Simulation summary

Q: What does DFT-r2SCAN give for tetragonal CoIrZn (I4mm, #107)?
A: The mean Bader charge (Co) is 0.26 e, the mean Bader charge (Ir) is -0.62 e and the mean Bader charge (Zn) is 0.36 e.

Q: What does DFT-r2SCAN give for orthorhombic Mg2PdCuGe2 (Ibam, #72)?
A: The formation energy is -0.32 eV per atom.